| crystal | symmetry | system | method | result |
|---|---|---|---|---|
| B2 InY | Pm-3m, no. 221 | - | HSE06 | density of states within about 0.2 eV of the Fermi level 0.424 states/eV per atom; mean Fermi velocity 5.687 10⁵ m/s |
| Al3RuZr2 | R-3m, no. 166 | - | PBEsol | density of states within about 0.2 eV of the Fermi level 0.864 states/eV per atom; shear modulus (Hill average) 78.38 GPa; Young's modulus (Hill average) 199.2 GPa; elastic constant C11 237.7 GPa; elastic constant C12 94.20 GPa; elastic constant C13 94.11 GPa |
| W2V5Ti | I4/mmm, no. 139 | - | HSE06 | density of states within about 0.2 eV of the Fermi level 1.078 states/eV per atom |
| Zn3Ag | Cmmm | on the lattice of Cd3Ag | HSE06 | density of states within about 0.2 eV of the Fermi level 0.299 states/eV per atom; mean Fermi velocity 11.57 10⁵ m/s |
| AuTa | P4/mmm, no. 123 | in the TaPt lattice | MS2 | density of states within about 0.2 eV of the Fermi level 0.675 states/eV per atom; mean Fermi velocity 6.390 10⁵ m/s |
| NbTa2VC2 | Pm | - | rev-vdW-DF2 | density of states within about 0.2 eV of the Fermi level 0.370 states/eV per atom |
| Au2Mo3Ti3 | R32, no. 155 | - | rev-vdW-DF2 | density of states within about 0.2 eV of the Fermi level 1.025 states/eV per atom |
| CrNb5 | Cmmm, no. 65 | - | WC | density of states within about 0.2 eV of the Fermi level 1.270 states/eV per atom |